With HSE, we obtain for MgCd5Se4Te2 (P31m, trigonal) a calculated smallest valence-to-conduction band gap at the same k-point of 1.600 eV. With r²SCAN, we obtain for alpha-Hg3S2Cl2 a calculated smallest valence-to-conduction band gap at the same k-point of 2.450 eV. In the lab, it shows an optical gap of 3.2 eV. Calculations on Ga6As5Sb (P3m1) with HSE yield a calculated smallest valence-to-conduction band gap at the same k-point of 0.424 eV. Calculations on In2AlN3 (P3m1, trigonal) with GGA-PBEsol yield a calculated smallest valence-to-conduction band gap at the same k-point of 0.303 eV. With GGA-PBEsol, we obtain for Al2PSb (R3m, rhombohedral) (under an applied pressure of 3 GPa) a calculated smallest valence-to-conduction band gap at the same k-point of 0.462 eV. Calculations on BaCu2HfS4 (I222, orthorhombic) with AK13 yield a calculated smallest valence-to-conduction band gap at the same k-point of 1.966 eV. Calculations on HfZr2SiO8 (I-42m) (at 5 GPa) with AM05 yield a calculated smallest valence-to-conduction band gap at the same k-point of 4.430 eV. Calculations on ScInAl2N4 (R-3m, rhombohedral) ((0001) in-plane biaxial strain of -2.4%) with r2SCAN+rVV10 yield a calculated smallest valence-to-conduction band gap at the same k-point of 2.567 eV. Calculations on CaSiAs2 (I-42d, tetragonal) with PBE0 yield a calculated smallest valence-to-conduction band gap at the same k-point of 2.746 eV. Calculations on LuSc2InN4 (Pmmm, orthorhombic) with HSE yield a calculated smallest valence-to-conduction band gap at the same k-point of 1.722 eV. Calculations on CdAl2Te4 (P-42m) with LDA yield a calculated smallest valence-to-conduction band gap at the same k-point of 1.515 eV. With N12-SX, we obtain for Ba2AlNbO6 (Fm-3m, cubic) a calculated smallest valence-to-conduction band gap at the same k-point of 4.761 eV.